Calculated properties

compound & symmetry & method & result \\
\hline
RbAgSe (rubidium silver selenide) & P63/mmc & r2SCAN+rVV10 & hole mass (in the ab plane) 0.29 m_e; hole mass (along c) 5.8 m_e \\
Cs2PbCd2Te4 (cesium lead cadmium telluride) & C2/m & r2SCAN+rVV10 & hole mass (along b) 0.47 m_e; hole mass (along c) 1.1 m_e; hole mass (normal to the bc plane) 20 m_e \\
SrHfTe3 & C2/m & r2SCAN+rVV10 & hole mass (along b) 0.26 m_e; hole mass (along a) 0.39 m_e; hole mass (normal to the ab plane) 1.8 m_e \\
strontium zinc oxysulfide (SrZnOS) & Pnma & r2SCAN & hole mass (along b) 0.89 m_e; hole mass (along c) 1.2 m_e; hole mass (along a) 3.2 m_e \\
Ag2CuP4O12 & C2/c & r2SCAN & hole mass (at 13° from c) 2.4 m_e; hole mass (at 13° from the normal to the bc plane) 6.5 m_e \\
CaLuCuSe2S & Cmcm & r2SCAN & hole mass (along a) 0.73 m_e; hole mass (along c) 1.0 m_e; hole mass (along b) 1.3 m_e \\
SrTi3(BO3)4 & C2 & r2SCAN+U & hole mass (at 14° from the normal to the ab plane) 14 m_e \\
KLiSn2Cl6 (potassium lithium tin chloride) & P1 & r2SCAN+rVV10 & hole mass (at 17° from [101]) 1.4 m_e; hole mass (at 18° from [1−10]) 1.6 m_e; hole mass (at 7° from [11−1]) 2.4 m_e \\
ZnV4(PO4)6 & P-1 & r2SCAN+U & hole mass (along a) 16 m_e \\
FeInGaO4 (iron indium gallium oxide) & Imma & r2SCAN+U & hole mass (along c) 5.7 m_e; hole mass (along b) 16 m_e; hole mass (along a) 32 m_e \\
CeCrF5 (cerium chromium fluoride) & C2/c & r2SCAN+U & hole mass (along c) 8.1 m_e; hole mass (along b) 18 m_e \\
RbMnRhCl6 (rubidium manganese rhodium chloride) & P312 & r2SCAN+U+rVV10 & hole mass (in the ab plane) 10 m_e; hole mass (along c) 24 m_e \\
Ag3VF8 & C222 & r2SCAN & hole mass (along c) 1.6 m_e; hole mass (along a) 2.7 m_e; hole mass (along b) 6.6 m_e \\
RbY5Se8 (rubidium yttrium selenide) & C2/m & r2SCAN+rVV10 & hole mass (along b) 1.0 m_e; hole mass (at 10° from [10−1]) 1.1 m_e; hole mass (at 31° from [101]) 1.9 m_e \\
K3NaTe2 (potassium sodium telluride) & Ibam & r2SCAN+rVV10 & hole mass (along c) 2.2 m_e; hole mass (along a) 2.5 m_e \\
Na(N2H4)2(BH4) & Cc & r2SCAN & hole mass (at 2° from the normal to the bc plane) 9.5 m_e; hole mass (at 2° from c) 10 m_e; hole mass (along b) 14 m_e \\